DFT results

According to HSE06 ΔSCF on r²SCAN+rVV10 geometries, a surface Si atom (bonded to 3 Si, and to Si of the adsorbate; 1.7 Å below the adsorbate-free surface's top heavy atom) beside reacted Si2H6 (split into H5NSi (with NH2 from the slab, with no bond to the surface) and SiH3 (on Si)) on Si(100)-(2×1), with one NH2 and one H on each dimer, and every NH2 on the same side of the row (coverage 0.85 per nm²) (remark: its lab check passed, but had no case like this; other products may be lower) has a BE(Si 2p3/2) relative to E_vac of the surface prior to adsorption (single-line experimental calibration) of 103.52 eV and a silicon 2p3/2 core-electron binding energy shift (ΔCEBE) from the same level in the substrate of 0.16 eV.

At the PBEsol ΔSCF on r²SCAN+rVV10 geometries level, a surface Si atom (bonded to Si and 2 Ge, and to O of the adsorbate; 4.2 Å below the adsorbate-free surface's top heavy atom) beside reacted RuO4 (split into ORu (on Ge and Si), 2 × O (on Ge and Si) and O (on Si)) on clean Si0.5Ge0.5(100)-p(2×2) with buckled dimers (coverage 0.82 per nm²) (remark: its lab check passed, but had no case like this; one random arrangement of the alloy; other products may be lower) shows a BE(Si 2p3/2) relative to E_vac of the surface prior to adsorption (single-line experimental calibration) of 105.03 eV and a silicon 2p3/2 core-electron binding energy shift (ΔCEBE) from the same level in the substrate of 0.74 eV.

At the PBEsol ΔSCF on r²SCAN+rVV10 geometries level, a Si atom (in H8NSi3; bonded to 3 H and N; one of 2 alike) of the adsorbed product of the step N-H* + SiH3(NSi2H6) → N-SiH2(NSi2H6)* + H2 on β-Si3N4(0001) surface with 6.0 NH2 and 6.0 NH groups per nm² (coverage 0.67 per nm²) (remark: its lab check passed, but had no case like this; the product may have lower forms) shows a BE(Si 2p3/2) relative to E_vac of the surface prior to adsorption (single-line experimental calibration) of 105.59 eV and a silicon 2p3/2 core-electron binding energy shift (ΔCEBE) from the same level in the substrate of 1.04 eV.